ZrPtO4 (I41md) | DFT-r2SCAN (remark: without LO-TO splitting) | highest Γ-point phonon frequency 765 cm-1